r2SCAN with spin–orbit coupling predicts that p-type transport in ZnHfN₂ (I4₁/amd) has a Seebeck coefficient at 900 K and a carrier concentration of 1e+18 cm⁻³ of 704 μV/K, a Seebeck coefficient at 900 K and a carrier concentration of 1e+19 cm⁻³ of 506 μV/K, a Seebeck coefficient at 900 K and a carrier concentration of 1e+20 cm⁻³ of 310 μV/K and a Seebeck coefficient at 900 K and a carrier concentration of 1e+21 cm⁻³ of 127 μV/K.

HSE06 with spin–orbit coupling gives p-type transport in Heusler Ru₂NbAl a Seebeck coefficient at 900 K and a carrier concentration of 1e+18 cm⁻³ of -2 μV/K, a Seebeck coefficient at 900 K and a carrier concentration of 1e+19 cm⁻³ of 68 μV/K, a Seebeck coefficient at 900 K and a carrier concentration of 1e+20 cm⁻³ of 230 μV/K and a Seebeck coefficient at 900 K and a carrier concentration of 1e+21 cm⁻³ of 109 μV/K.

HSE06 with spin–orbit coupling predicts that holes in ilmenite CdSnO3 (R-3) has a Seebeck coefficient at 900 K and a carrier concentration of 1e+18 cm⁻³ of 923 μV/K, a Seebeck coefficient at 900 K and a carrier concentration of 1e+19 cm⁻³ of 725 μV/K, a Seebeck coefficient at 900 K and a carrier concentration of 1e+20 cm⁻³ of 527 μV/K and a Seebeck coefficient at 900 K and a carrier concentration of 1e+21 cm⁻³ of 329 μV/K.

r2SCAN with spin–orbit coupling gives n-type conduction in MgCd₂Se₃ (Imm2) a Seebeck coefficient at 900 K and a carrier concentration of 1e+18 cm⁻³ of -401 μV/K, a Seebeck coefficient at 900 K and a carrier concentration of 1e+19 cm⁻³ of -212 μV/K and a Seebeck coefficient at 900 K and a carrier concentration of 1e+20 cm⁻³ of -75 μV/K.

r2SCAN with spin–orbit coupling predicts that n-type conduction in Na₄B₂O₅ (C2/c) has a Seebeck coefficient at 900 K and a carrier concentration of 1e+18 cm⁻³ of -556 μV/K, a Seebeck coefficient at 900 K and a carrier concentration of 1e+19 cm⁻³ of -359 μV/K and a Seebeck coefficient at 900 K and a carrier concentration of 1e+20 cm⁻³ of -173 μV/K.

HSE06 with spin–orbit coupling predicts that p-type transport in BaAg₂TiF₈ (P2/m) (remark: The holes are so heavy that they may hop rather than move in bands, which the calculation assumes) has a Seebeck coefficient at 900 K and a carrier concentration of 1e+18 cm⁻³ of 798 μV/K, a Seebeck coefficient at 900 K and a carrier concentration of 1e+19 cm⁻³ of 600 μV/K, a Seebeck coefficient at 900 K and a carrier concentration of 1e+20 cm⁻³ of 400 μV/K and a Seebeck coefficient at 900 K and a carrier concentration of 1e+21 cm⁻³ of 195 μV/K.

HSE06 with spin–orbit coupling predicts that p-type transport in Mg₂ScNbO₆ (R3) has a Seebeck coefficient at 900 K and a carrier concentration of 1e+18 cm⁻³ of 850 μV/K, a Seebeck coefficient at 900 K and a carrier concentration of 1e+19 cm⁻³ of 652 μV/K, a Seebeck coefficient at 900 K and a carrier concentration of 1e+20 cm⁻³ of 454 μV/K and a Seebeck coefficient at 900 K and a carrier concentration of 1e+21 cm⁻³ of 260 μV/K.

r2SCAN with spin–orbit coupling gives holes in SrCaYBiO6 (P-1) a Seebeck coefficient at 900 K and a carrier concentration of 1e+18 cm⁻³ of 875 μV/K, a Seebeck coefficient at 900 K and a carrier concentration of 1e+19 cm⁻³ of 676 μV/K, a Seebeck coefficient at 900 K and a carrier concentration of 1e+20 cm⁻³ of 478 μV/K and a Seebeck coefficient at 900 K and a carrier concentration of 1e+21 cm⁻³ of 282 μV/K.